First-principles data

PET-OMat-S (machine-learned potential) gives Mn2SeTe (P-6m2) an incompressibility of 31 GPa.
LDA predicts that CsMnI3 (P63/mmc) has a calculated energy gap of 1.93 eV.